1. orthorhombic Bi₂SiO₅ (Cmc2₁): Boltzmann equation in r²SCAN share of the lattice thermal conductivity that is tunnelling between modes at 300 K by the Boltzmann equation in r2SCAN 23 %, mean lattice thermal conductivity in r2SCAN at 300 K 1.93 W/(m K), ratio of the best direction's lattice thermal conductivity to the worst's at 300 K by the Boltzmann equation in r2SCAN 3.02, lattice thermal conductivity in its worst direction at 300 K by the Boltzmann equation in r2SCAN 1.04 W/(m K), mean width of the phonons, as a share of their frequency, at 300 K by the Boltzmann equation in r2SCAN 4.2 %
2. trigonal SnCu₂BaS₄ (P3₁21): Boltzmann equation in r²SCAN share of the lattice thermal conductivity that is tunnelling between modes at 300 K by the Boltzmann equation in r2SCAN 11 %, mean lattice thermal conductivity at 300 K by the Boltzmann equation in r2SCAN 1.84 W/(m K), ratio of the lattice thermal conductivity in r2SCAN at 300 K in the best direction to that in the worst 1.1, lattice thermal conductivity in r2SCAN at 300 K in the worst direction 1.78 W/(m K), mean width of the phonons, as a share of their frequency, in r2SCAN at 300 K 4.2 %
3. BaY2PdO5 (P4/mbm): r2SCAN share of the lattice thermal conductivity that is tunnelling between modes at 300 K by the Boltzmann equation in r2SCAN 16 %, ratio of the lattice thermal conductivity in r2SCAN at 300 K in the best direction to that in the worst 1.3, lattice thermal conductivity in r2SCAN at 300 K in the worst direction 2.88 W/(m K), mean width of the phonons, as a share of their frequency, in r2SCAN at 300 K 3.2 %, lattice thermal conductivity in its best direction at 300 K by the Boltzmann equation in r2SCAN 3.87 W/(m K), free path beyond which half of the heat is carried at 300 K by the Boltzmann equation in r2SCAN 9.1 nm
4. monoclinic PtSiS (P2₁/c): Boltzmann equation in r²SCAN share of the lattice thermal conductivity that is tunnelling between modes at 300 K by the Boltzmann equation in r2SCAN 0.0 %, mean lattice thermal conductivity in r2SCAN at 300 K 28.2 W/(m K), ratio of the best direction's lattice thermal conductivity to the worst's at 300 K by the Boltzmann equation in r2SCAN 1.59, lattice thermal conductivity in its worst direction at 300 K by the Boltzmann equation in r2SCAN 20.85 W/(m K), mean width of the phonons, as a share of their frequency, at 300 K by the Boltzmann equation in r2SCAN 0.3 %
5. monoclinic ScSr₂SbO₆: r2SCAN share of the lattice thermal conductivity that is tunnelling between modes at 300 K by the Boltzmann equation in r2SCAN 15 %, ratio of the best direction's lattice thermal conductivity to the worst's at 300 K by the Boltzmann equation in r2SCAN 1.20, lattice thermal conductivity in its worst direction at 300 K by the Boltzmann equation in r2SCAN 3.18 W/(m K), mean width of the phonons, as a share of their frequency, at 300 K by the Boltzmann equation in r2SCAN 2.5 %, lattice thermal conductivity in its best direction at 300 K by the Boltzmann equation in r2SCAN 3.82 W/(m K), free path beyond which half of the heat is carried at 300 K by the Boltzmann equation in r2SCAN 17.7 nm
6. inverse spinel TiMg₂O₄ (Imma): Boltzmann equation in r²SCAN share of the lattice thermal conductivity that is tunnelling between modes at 300 K by the Boltzmann equation in r2SCAN 18 %, mean lattice thermal conductivity in r2SCAN at 300 K 5.13 W/(m K), ratio of the best direction's lattice thermal conductivity to the worst's at 300 K by the Boltzmann equation in r2SCAN 3.07, lattice thermal conductivity in its worst direction at 300 K by the Boltzmann equation in r2SCAN 2.83 W/(m K), mean width of the phonons, as a share of their frequency, at 300 K by the Boltzmann equation in r2SCAN 7.1 %
7. CaMg3(CO3)4 (R32): Boltzmann equation in r²SCAN share of the lattice thermal conductivity that is tunnelling between modes at 300 K by the Boltzmann equation in r2SCAN 18 %, mean lattice thermal conductivity in r2SCAN at 300 K 3.45 W/(m K), ratio of the best direction's lattice thermal conductivity to the worst's at 300 K by the Boltzmann equation in r2SCAN 1.21, lattice thermal conductivity in its worst direction at 300 K by the Boltzmann equation in r2SCAN 3.23 W/(m K), mean width of the phonons, as a share of their frequency, at 300 K by the Boltzmann equation in r2SCAN 2.3 %
8. tetragonal ZnLaPO (P4/nmm): Boltzmann equation in r²SCAN share of the lattice thermal conductivity that is tunnelling between modes at 300 K by the Boltzmann equation in r2SCAN 2 %, mean lattice thermal conductivity at 300 K by the Boltzmann equation in r2SCAN 7.91 W/(m K), ratio of the best direction's lattice thermal conductivity to the worst's at 300 K by the Boltzmann equation in r2SCAN 2.70, lattice thermal conductivity in its worst direction at 300 K by the Boltzmann equation in r2SCAN 3.71 W/(m K), mean width of the phonons, as a share of their frequency, at 300 K by the Boltzmann equation in r2SCAN 2.1 %, lattice thermal conductivity in r2SCAN at 300 K in grains of 20 nm 3.5 W/(m K)
9. LiUNbO6 (P21/c): Boltzmann equation in r²SCAN share of the lattice thermal conductivity that is tunnelling between modes at 300 K by the Boltzmann equation in r2SCAN 17 %, mean lattice thermal conductivity in r2SCAN at 300 K 3.31 W/(m K), ratio of the best direction's lattice thermal conductivity to the worst's at 300 K by the Boltzmann equation in r2SCAN 2.08, lattice thermal conductivity in its worst direction at 300 K by the Boltzmann equation in r2SCAN 1.98 W/(m K), mean width of the phonons, as a share of their frequency, in r2SCAN at 300 K 3.6 %
10. tetragonal WBe₃N₄ (I4̄2m): Boltzmann equation in r²SCAN share of the lattice thermal conductivity that is tunnelling between modes at 300 K by the Boltzmann equation in r2SCAN 0.0 %, mean lattice thermal conductivity in r2SCAN at 300 K 53.7 W/(m K), ratio of the best direction's lattice thermal conductivity to the worst's at 300 K by the Boltzmann equation in r2SCAN 1.03, lattice thermal conductivity in its worst direction at 300 K by the Boltzmann equation in r2SCAN 52.58 W/(m K), mean width of the phonons, as a share of their frequency, at 300 K by the Boltzmann equation in r2SCAN 0.4 %
11. bowieite (Rh₂S₃): r2SCAN share of the lattice thermal conductivity that is tunnelling between modes at 300 K by the Boltzmann equation in r2SCAN 1 %, ratio of the best direction's lattice thermal conductivity to the worst's at 300 K by the Boltzmann equation in r2SCAN 1.35, lattice thermal conductivity in its worst direction at 300 K by the Boltzmann equation in r2SCAN 17.70 W/(m K), mean width of the phonons, as a share of their frequency, at 300 K by the Boltzmann equation in r2SCAN 0.4 %, lattice thermal conductivity in its best direction at 300 K by the Boltzmann equation in r2SCAN 23.94 W/(m K), free path beyond which half of the heat is carried at 300 K by the Boltzmann equation in r2SCAN 110.2 nm
12. monoclinic Zn₂Na₂O₃ (P2₁/c): Boltzmann equation in r²SCAN share of the lattice thermal conductivity that is tunnelling between modes at 300 K by the Boltzmann equation in r2SCAN 25 %, mean lattice thermal conductivity at 300 K by the Boltzmann equation in r2SCAN 2.14 W/(m K)